First-principles data

compound, system, functional, remark, result
Σ13 (320)[001] symmetric tilt grain boundary in fcc Cu, "elongated normal to the grain boundary at 0 K with transverse dimensions constrained, 50-site bicrystal of least width 3.6 Å, boundaries separated by 13 Å, 450 eV plane-wave cutoff, strain based on the clean bicrystal's length, positive values tensile", DFT-PBEsol, not fully relaxed, σ_n at ε = 18.75% 13.6 GPa; σ_n at ε = 19.5% 14.1 GPa; σ_n at ε = 21% 14.0 GPa
a perfect crystal of bcc Mo, "pulled normal to (332) at 0 K with the lateral lattice held and no shear, in its smallest cell, which allows no slip, tension positive", DFT-PBEsol, -, σ_n at ε = 0% -0.2 GPa; σ_n at ε = 3% 11.3 GPa; σ_n at ε = 6% 20.3 GPa; σ_n at ε = 9% 26.9 GPa; σ_n at ε = 12% 32.3 GPa; σ_n at ε = 15% 36.5 GPa
interstitial B at the Σ5 (310)[001] symmetric tilt grain boundary in CsCl-type NiAl, "1 B atom per 0.52 nm² of GB, loaded normal to the GB at 0 K, lateral dimensions fixed, 112-site bicrystal, minimum width 5.7 Å, GB spacing 13 Å, strain relative to the clean bicrystal length, tension positive", RPBE, -, σ_n at ε = 0% -1.7 GPa; σ_n at ε = 3% 4.1 GPa; σ_n at ε = 6% 8.8 GPa; σ_n at ε = 9% 12.6 GPa; σ_n at ε = 12% 15.7 GPa; σ_n at ε = 15% 17.9 GPa
a perfect crystal of hcp Ru, "pulled normal to (30-31) at 0 K with the lateral lattice held and no shear, in its smallest cell, which allows no slip, tension positive", RPBE, -, σ_n at ε = 18% 43.1 GPa; σ_n at ε = 19.5% 43.3 GPa; σ_n at ε = 20.25% 43.2 GPa; σ_n at ε = 21% 43.1 GPa; σ_n at ε = 24% 41.7 GPa; σ_n at ε = 27% 39.6 GPa
perfect crystal of L12 Al3Sc, "tensile test along the (210) normal at 0 K with fixed in-plane lattice parameters and no shear, slip prevented by using the smallest cell, tension taken as positive", RPBE, -, σ_n at ε = 18% 13.0 GPa; σ_n at ε = 21% 13.6 GPa; σ_n at ε = 24% 14.1 GPa; σ_n at ε = 27% 14.3 GPa; σ_n at ε = 30% 14.5 GPa; σ_n at ε = 33% 14.5 GPa